Computed values

* bare Rh(111) surface, F atom (in F5W; bonded to W; F-W 1.89 Å) of the adsorbed product of the step WF6 → WF5* + F*, coverage 1.01 per nm²: PBEsol ΔSCF on r²SCAN+rVV10 geometries (remark: its lab check passed, but had no case like this; the product may have lower forms; a charge-transfer final state, so the main line may lie higher) core-level F 1s binding energy (from the Fermi level, calibrated to one measured line) 683.38 eV
* Ru(0001) with 1 ML of H in fcc sites, O atom (in a molecule with no bond to the surface; bonded to C and Al) of intact adsorbed AlMe2(OiPr), coverage 0.99 per nm²: PBEsol ΔSCF on r²SCAN+rVV10 geometries (remark: its lab check passed, but had no case like this; at best metastable, as a reacted form is lower) core-level O 1s binding energy (from the Fermi level, calibrated to one measured line) 530.47 eV
* adsorbed Cl atom on suspended monolayer GeSe with the puckered, black-phosphorus-like structure: r²SCAN+rVV10+SOC (remark: such values missed their lab check) transition level above valence band (+1/-1) 0.44 eV, transition level below conduction band (+1/-1) 1.13 eV, transition level relative to the vacuum level (+1/-1) -4.53 eV
* Hf-O bond-breaking step in the wet etch of Hf(OSiH3)2(OH)-OSiH3 (cluster model of Hf silicate) by aqueous HF with H3O⁺, 3 further explicit waters, etchant at 1 mol/L, its parts already together, a path on which the metal first binds the new group: ωB97M-V/SMD//B3LYP-D4 (remark: this method missed its lab check; includes the metal's uptake of water; the metal may hold too few waters; forms with a further bridge, which can be much lower, were left out) Gibbs energy of the reactant complex relative to the separated reactants (25 °C) -73.7 kJ/mol, Gibbs energy of the first transition state relative to the separated reactants (Hf-F forms and H transfer, 25 °C) -45.4 kJ/mol, Gibbs energy of the first intermediate relative to the separated reactants (with the bond whole and a new group other than water on the metal, 25 °C) -86.0 kJ/mol, Gibbs energy of the second intermediate relative to the separated reactants (with the bond whole and a new group other than water on the metal, 25 °C) -96.9 kJ/mol, Gibbs energy of the third transition state relative to the separated reactants (Hf-O breaks, 25 °C) -74.5 kJ/mol, Gibbs energy of the product complex relative to the separated reactants (25 °C) -97.2 kJ/mol
* hydroxyl-terminated monoclinic HfO2(-111) with 2.3 terminal and 2.3 bridged OH per nm², band of the bend of OH bonded to two Hf (the lower in wavenumber of 2 such; 2 modes per cell) at the reacting site before the step O-H* + Si(nPr)Cl3 → O-Si(nPr)Cl2* + HCl, 1.3 nm² cell: r²SCAN+rVV10 (remark: such values missed their lab check in r2SCAN+rVV10) harmonic wavenumber (intensity-weighted mean) 936 cm-1, harmonic wavenumber with D in place of H 679 cm-1
* W (No. 229), randomly distributed substitutional I on W sites, 6.0 per 100 lattice sites: LDA on PBEsol geometries density of states at the Fermi level 0.49 states/(eV atom)
* zincblende GaP, Mg at the Ga position neighboring a P vacancy (Mg_{Ga}–V_{P}), charge +1, spin 1/2, about C3v symmetry, nucleus: P with 3 Ga at 2.32 to 2.35 Å and 1 Mg at 2.46 Å, 4.65 Å from the atom with the most spin, mean of 3 alike: r²SCAN on HSE06 geometries (remark: this charge is never the stable one; the isotropic part lacks core polarization) isotropic ³¹P hyperfine coupling a 8.21 MHz, axial ³¹P hyperfine coupling b (A∥ = a + 2b) 4.71 MHz
* CH3CH(CH3)OH* → CH3CH(CH3)O* + H* on Mo(110) precovered with 2.7 CH2CHCH2/nm², 1.12 nm² cell: r²SCAN+rVV10//rev-vdW-DF2 (remark: the same calculation in rev-vdW-DF2 missed its lab check on clean surfaces' barriers; the barrier may be too high, as the path starts above the reactants' lowest state) activation barrier from the adsorbed reactant 0.53 eV, energy of the transition state less that on the clean surface, both relative to the gas 0.60 eV